DFT results

When an In atom (bonded to 5 O at 2.07 to 2.33 Å) (the lower in coupling of 2 such) in amorphous InGaZnO4 (cooled at 270 K/ps) (defect-free, quenched sample 4) is calculated with r²SCAN with semicore states (remark: such values missed their lab check, which had only other elements; a learned potential made the glass), the C_Q(¹¹⁵In) is 164 MHz.